DFT results

the reaction RuH2* + H* → RuH* + H2* on Ru/Si-terminated CsCl-type RuSi(110) by rev-vdW-DF2 (remark: this method missed its lab check; the path may rise further; only an estimate, as no saddle converged) → activation barrier from reactants adsorbed at infinite separation 0.60 eV
surface reaction MoOCl4* + Al* ⟶ MoOCl3* + AlCl* on the Mo(321) slab by RPBE//rev-vdW-DF2 (remark: the path may rise further; only an estimate, as no saddle converged; further bonds break past the saddle) → activation barrier from reactants adsorbed at infinite separation 0.28 eV
reaction Ni(CH2CHCH2)* + H* → Ni* + CH3CHCH2* on Ni-terminated δ-Ni2Si(100) (axes b < a < c) by optB88-vdW//rev-vdW-DF2 (remark: the same calculation in rev-vdW-DF2 missed its lab check; the saddle is only one stage's, and another may be higher; DFT didn't follow the whole path) → activation barrier from reactants adsorbed at infinite separation 0.49 eV
surface reaction CCHCH2CCCH2CHC* + O* ⟶ CCHCH2CCCHCHC* + OH* on the Ir(211) slab by rev-vdW-DF2 (remark: this method missed its lab check) → activation barrier from reactants adsorbed at infinite separation 1.11 eV
the reaction Ru(dmbd)(CO)3* + O* → Ru(CH3C(CH)C(CH2)CH3)(CO)3* + OH* on Ru(0001) precovered with 7.5 O per nm², 1.59 nm² cell, dmbd: 2,3-dimethylbutadiene by r2SCAN+rVV10//rev-vdW-DF2 (remark: the same calculation in rev-vdW-DF2 missed its lab check on clean surfaces' barriers; an adsorbed state may be short-lived) → activation barrier from reactants adsorbed at infinite separation 1.41 eV
reaction Rh(EtCp)* + H* → Rh* + EtCpH* on Rh(211), EtCpH: 1-ethylcyclopentadiene by RPBE//rev-vdW-DF2 (remark: the saddle is only one stage's, and another may be higher; DFT didn't follow the whole path; the saddle is mainly another motion than the bond's breaking) → activation barrier from reactants adsorbed at infinite separation 1.12 eV
the reaction Al(N(CH3)2)2* + TaI5* → Al(N(CH3)2)2I* + TaI4* on Al-terminated Al3Ta(110) by optB88-vdW//rev-vdW-DF2 (remark: the same calculation in rev-vdW-DF2 missed its lab check; the top lies below the separated reactants or products) → activation barrier from reactants adsorbed at infinite separation -0.12 eV
reaction H2O* + O* → 2 OH* on Si-terminated PtSi(011) (axes b < a < c) by optB88-vdW//rev-vdW-DF2 (remark: the same calculation in rev-vdW-DF2 missed its lab check; the surface itself rearranges) → activation barrier from reactants adsorbed at infinite separation 0.02 eV
adsorbed NH3 + adsorbed I → adsorbed NH2 + adsorbed HI on Al-terminated θ-CuAl2(001) by RPBE//rev-vdW-DF2 (remark: the barrier may be too low, as DFT didn't follow the whole path; a lower minimum lies just before the saddle) → activation barrier from reactants adsorbed at infinite separation 1.71 eV
*N2H4 + *Cl → *NH2NH + *HCl step over N-terminated ε-phase TaN(10-11) by r2SCAN+rVV10//rev-vdW-DF2 (remark: the same calculation in rev-vdW-DF2 missed its lab check; probably too high; only an estimate, as no saddle converged; a reactant or product has no intact minimum) → activation barrier from reactants adsorbed at infinite separation 2.05 eV
surface reaction CH3CH(CH3)NC(CH3)O* + O* ⟶ CH3CH(CH2)NC(CH3)O* + OH* on the Co(0001) slab by RPBE//rev-vdW-DF2 → activation barrier from reactants adsorbed at infinite separation 1.69 eV
surface reaction WF2* + H* → WF* + HF* on the Si-terminated (112) surface of tetragonal WSi2 by r2SCAN+rVV10//rev-vdW-DF2 (remark: the same calculation in rev-vdW-DF2 missed its lab check; the saddle is only one stage's, and another may be higher; DFT didn't follow the whole path) → activation barrier from reactants adsorbed at infinite separation 1.34 eV